| Crystal | Space group | Theory | Result |
|---|---|---|---|
| V₂O₅ (vanadium pentoxide) | #2 | r2SCAN | V 3d orbital occupancy per atom 2.9; centroid of the occupied V 3d PDOS (E_VBM = 0) -3.29 eV; O 2p orbital occupancy per atom 4.7; centroid of the occupied O 2p PDOS (E_VBM = 0) -2.29 eV |
| CsTl₂PaI₈ | #10 | r²SCAN+rVV10 | Pa 5f orbital occupancy per atom 1.7; centroid of the occupied Pa 5f PDOS (E_VBM = 0) -1.64 eV; I 5p orbital occupancy per atom 5.2; centroid of the occupied I 5p PDOS (E_VBM = 0) -1.84 eV |
| Th₂Cd₃Sn₃ | #47 | r2SCAN | Sn 5s orbital occupancy per atom 1.5; normalized first moment of the occupied Sn 5s projected density of states about EF -7.31 eV; Sn 5p orbital occupancy per atom 2.8; normalized first moment of the occupied Sn 5p projected density of states about EF -2.63 eV |
| LiMgInBr₆ | #163 | r²SCAN+rVV10 | In 5s orbital occupancy per atom 0.9; centroid of the occupied In 5s PDOS (E_VBM = 0) -5.79 eV; In 5p orbital occupancy per atom 1.5; Br 4p orbital occupancy per atom 5.5; centroid of the occupied Br 4p PDOS (E_VBM = 0) -1.55 eV |
| Y₂Rh₂Ga | #71 | r2SCAN | Y 4d orbital occupancy per atom 1.9; normalized first moment of the occupied Y 4d projected density of states about EF -2.44 eV; Rh 4d orbital occupancy per atom 8.4; normalized first moment of the occupied Rh 4d projected density of states about EF -2.57 eV; Ga 4s orbital occupancy per atom 1.2; normalized first moment of the occupied Ga 4s projected density of states about EF -7.07 eV |
| Ti₃Ta₄W₂ | #2 | r2SCAN | Ti 3d orbital occupancy per atom 2.9; normalized first moment of the occupied Ti 3d projected density of states about EF -1.31 eV; Ta 5d orbital occupancy per atom 4.1; normalized first moment of the occupied Ta 5d projected density of states about EF -1.86 eV; W 5d orbital occupancy per atom 5.1; normalized first moment of the occupied W 5d projected density of states about EF -1.95 eV |
| PrTi2Al20 | Fd-3m | r2SCAN | Pr 5d orbital occupancy per atom 2.7; normalized first moment of the occupied Pr 5d projected density of states about EF -3.12 eV; Ti 3d orbital occupancy per atom 3.4; normalized first moment of the occupied Ti 3d projected density of states about EF -2.05 eV; Al 3p orbital occupancy per atom 2.1; normalized first moment of the occupied Al 3p projected density of states about EF -4.05 eV |
| C₁₂H₂₂N₄O₂ | #43 | r²SCAN+rVV10 | C 2p orbital occupancy per atom 2.7; centroid of the occupied C 2p PDOS (E_VBM = 0) -5.79 eV; H 1s orbital occupancy per atom 0.7; centroid of the occupied H 1s PDOS (E_VBM = 0) -5.63 eV; O 2p orbital occupancy per atom 4.7; centroid of the occupied O 2p PDOS (E_VBM = 0) -4.29 eV |
| Sr₃Ga₃Si₂ | #63 | r2SCAN | Ga 4s orbital occupancy per atom 1.2; normalized first moment of the occupied Ga 4s projected density of states about EF -6.86 eV; Ga 4p orbital occupancy per atom 2.6; normalized first moment of the occupied Ga 4p projected density of states about EF -2.73 eV; Si 3p orbital occupancy per atom 3.4; normalized first moment of the occupied Si 3p projected density of states about EF -2.81 eV |
| KTmSnCl₆ | #149 | r²SCAN+rVV10 | K 3p orbital occupancy per atom 6.0; centroid of the occupied K 3p PDOS (E_VBM = 0) -12.24 eV; Tm 5d orbital occupancy per atom 1.7; Sn 5s orbital occupancy per atom 2.0; centroid of the occupied Sn 5s PDOS (E_VBM = 0) -4.18 eV; Sn 5p orbital occupancy per atom 1.3 |
| ScAuIn₂ | #123 | r2SCAN | Sc 3d orbital occupancy per atom 2.0; normalized first moment of the occupied Sc 3d projected density of states about EF -1.74 eV; Au 5d orbital occupancy per atom 9.6; normalized first moment of the occupied Au 5d projected density of states about EF -4.81 eV; In 5s orbital occupancy per atom 1.2; normalized first moment of the occupied In 5s projected density of states about EF -5.76 eV |
| La₅Ge₂Se₂ | #64 | r²SCAN+rVV10 | La 5d orbital occupancy per atom 2.2; normalized first moment of the occupied La 5d projected density of states about EF -2.12 eV; La 4f orbital occupancy per atom 0.1; normalized first moment of the occupied La 4f projected density of states about EF -1.84 eV; Ge 4s orbital occupancy per atom 1.3; normalized first moment of the occupied Ge 4s projected density of states about EF -8.04 eV |
| Hf₂NiGe | #11 | r2SCAN | Hf 5d orbital occupancy per atom 3.0; normalized first moment of the occupied Hf 5d projected density of states about EF -2.15 eV; Ni 3d orbital occupancy per atom 8.7; normalized first moment of the occupied Ni 3d projected density of states about EF -2.44 eV; Ge 4s orbital occupancy per atom 1.3; normalized first moment of the occupied Ge 4s projected density of states about EF -9.24 eV |
| Ba₂Ti₆O₁₁N₂ | #8 | r2SCAN | Ba 5p orbital occupancy per atom 5.9; centroid of the occupied Ba 5p PDOS (E_VBM = 0) -10.96 eV; Ti 3d orbital occupancy per atom 2.0; centroid of the occupied Ti 3d PDOS (E_VBM = 0) -3.31 eV; O 2p orbital occupancy per atom 5.0; centroid of the occupied O 2p PDOS (E_VBM = 0) -2.81 eV |
| PaWO₄ | #119 | r²SCAN+U | O 2p orbital occupancy per atom 4.7; centroid of the occupied O 2p PDOS (E_VBM = 0) -4.48 eV |
| LaYGe₂ | #38 | r2SCAN | Ge 4s orbital occupancy per atom 1.3; normalized first moment of the occupied Ge 4s projected density of states about EF -8.53 eV; Ge 4p orbital occupancy per atom 2.8; normalized first moment of the occupied Ge 4p projected density of states about EF -2.59 eV |
| Rb2K2F5 | Cmce | r2SCAN | Rb 4p orbital occupancy per atom 6.0; normalized first moment of the occupied Rb 4p projected density of states about EF -7.41 eV; K 3p orbital occupancy per atom 6.0; normalized first moment of the occupied K 3p projected density of states about EF -9.75 eV; F 2p orbital occupancy per atom 5.7; normalized first moment of the occupied F 2p projected density of states about EF -0.91 eV |
| Mo2Pd6Ag | P-6m2 | r2SCAN | Mo 4d orbital occupancy per atom 5.1; normalized first moment of the occupied Mo 4d projected density of states about EF -2.89 eV; Pd 4d orbital occupancy per atom 9.3; normalized first moment of the occupied Pd 4d projected density of states about EF -2.98 eV; Ag 4d orbital occupancy per atom 9.9; normalized first moment of the occupied Ag 4d projected density of states about EF -4.49 eV |
| Ca2AgCoF8 | Cmmm | r²SCAN+U | Ag 4d orbital occupancy per atom 9.6; normalized first moment of the occupied Ag 4d projected density of states about EF -2.10 eV; Co 3d orbital occupancy per atom 6.8; normalized first moment of the occupied Co 3d projected density of states about EF -4.21 eV; F 2p orbital occupancy per atom 5.8; normalized first moment of the occupied F 2p projected density of states about EF -3.88 eV |
| HfVCAs | #164 | r2SCAN | Hf 5d orbital occupancy per atom 3.0; V 3d orbital occupancy per atom 3.9; normalized first moment of the occupied V 3d projected density of states about EF -2.74 eV; C 2p orbital occupancy per atom 3.3; normalized first moment of the occupied C 2p projected density of states about EF -4.06 eV; As 4s orbital occupancy per atom 1.6 |
| CuGaCr₄Te₈ | #216 | r²SCAN+rVV10 | Cu 3d orbital occupancy per atom 9.8; normalized first moment of the occupied Cu 3d projected density of states about EF -2.48 eV; Ga 4s orbital occupancy per atom 1.2; normalized first moment of the occupied Ga 4s projected density of states about EF -7.70 eV; Ga 4p orbital occupancy per atom 1.9; Cr 3d orbital occupancy per atom 4.9 |
| BaAgAuGeSe4 | C2 | r²SCAN+rVV10 | Ag 4d orbital occupancy per atom 9.8; centroid of the occupied Ag 4d PDOS (E_VBM = 0) -4.38 eV; Ba 5p orbital occupancy per atom 6.0; centroid of the occupied Ba 5p PDOS (E_VBM = 0) -13.88 eV; Au 5d orbital occupancy per atom 9.6; centroid of the occupied Au 5d PDOS (E_VBM = 0) -4.10 eV |
| LaIr₂Zn₃ | #191 | r2SCAN | Zn 3d orbital occupancy per atom 9.9; normalized first moment of the occupied Zn 3d projected density of states about EF -7.46 eV |
| Cs₃Y₃NpSe₈ | #166 | r²SCAN+rVV10 | Cs 5p orbital occupancy per atom 6.0; centroid of the occupied Cs 5p PDOS (E_VBM = 0) -8.19 eV; Y 4d orbital occupancy per atom 1.7; Np 6d orbital occupancy per atom 2.3; Np 5f orbital occupancy per atom 3.9; centroid of the occupied Np 5f PDOS (E_VBM = 0) -0.56 eV |
| K₂NaOCl | #38 | r²SCAN+rVV10 | K 3p orbital occupancy per atom 6.0; centroid of the occupied K 3p PDOS (E_VBM = 0) -13.49 eV; O 2p orbital occupancy per atom 5.4; centroid of the occupied O 2p PDOS (E_VBM = 0) -0.54 eV; Cl 3p orbital occupancy per atom 5.7; centroid of the occupied Cl 3p PDOS (E_VBM = 0) -3.80 eV |
| La₂Rh₃IrAs₄ | #115 | r2SCAN | La 5d orbital occupancy per atom 2.2; normalized first moment of the occupied La 5d projected density of states about EF -2.83 eV; La 4f orbital occupancy per atom 0.2; normalized first moment of the occupied La 4f projected density of states about EF -1.97 eV; Rh 4d orbital occupancy per atom 8.2; normalized first moment of the occupied Rh 4d projected density of states about EF -2.99 eV |
| Y₂IrAgGa₄ | #38 | r2SCAN | Y 4d orbital occupancy per atom 2.1; normalized first moment of the occupied Y 4d projected density of states about EF -2.52 eV; Ir 5d orbital occupancy per atom 8.0; normalized first moment of the occupied Ir 5d projected density of states about EF -2.52 eV; Ag 4d orbital occupancy per atom 9.6; normalized first moment of the occupied Ag 4d projected density of states about EF -5.73 eV |
| Bi₃Te₄ | #166 | r²SCAN+rVV10 | Bi 6s orbital occupancy per atom 2.0; normalized first moment of the occupied Bi 6s projected density of states about EF -11.59 eV; Bi 6p orbital occupancy per atom 2.7; Te 5s orbital occupancy per atom 1.9; normalized first moment of the occupied Te 5s projected density of states about EF -11.69 eV; Te 5p orbital occupancy per atom 4.3 |
| La₆PtBi₂ | #189 | r²SCAN+rVV10 | La 5d orbital occupancy per atom 2.2; normalized first moment of the occupied La 5d projected density of states about EF -1.60 eV; La 4f orbital occupancy per atom 0.1; normalized first moment of the occupied La 4f projected density of states about EF -1.42 eV; Pt 5d orbital occupancy per atom 8.8; normalized first moment of the occupied Pt 5d projected density of states about EF -3.55 eV |
| Ca3ZnAl4O10 | Pca21 | r2SCAN | Zn 3d orbital occupancy per atom 9.9; centroid of the occupied Zn 3d PDOS (E_VBM = 0) -3.96 eV; Al 3p orbital occupancy per atom 0.7; centroid of the occupied Al 3p PDOS (E_VBM = 0) -3.26 eV; O 2p orbital occupancy per atom 5.3; centroid of the occupied O 2p PDOS (E_VBM = 0) -2.16 eV |
| VCrP | #189 | r2SCAN | V 3d orbital occupancy per atom 4.0; normalized first moment of the occupied V 3d projected density of states about EF -2.70 eV; Cr 3d orbital occupancy per atom 5.4; normalized first moment of the occupied Cr 3d projected density of states about EF -2.49 eV; P 3p orbital occupancy per atom 3.6; normalized first moment of the occupied P 3p projected density of states about EF -5.62 eV |
| BaIrSn₅ | #123 | r2SCAN | Sn 5p orbital occupancy per atom 2.6; normalized first moment of the occupied Sn 5p projected density of states about EF -3.13 eV |